{"compound": "NbNi2 intermetallic", "space_group": "Immm", "method": "PET-OMat-S (machine-learned potential)", "bulk modulus [GPa]": 186}
{"compound": "titanium tantalum germanide (TiTaGe2)", "space_group": "Pmmm", "method": "DFT (PBEsol)", "density of states within about 0.2 eV of the Fermi level [states/eV per atom]": 0.548, "mean Fermi velocity [10⁵ m/s]": 5.090, "shear modulus (Hill average) [GPa]": 67.93, "Young's modulus (Hill average) [GPa]": 177.4, "Poisson's ratio (Hill average)": 0.306, "longitudinal speed of sound in a polycrystal [km/s]": 5.001}
{"compound": "Cu4Zr2Se5S", "space_group": "Cm", "method": "DFT (r2SCAN)", "remark": "doubtful", "hole mass (harmonic mean over directions) [m_e]": 0.834}
{"compound": "V2MoRu intermetallic", "space_group": "P4/mmm", "method": "DFT (r2SCAN)", "bulk modulus [GPa]": 259}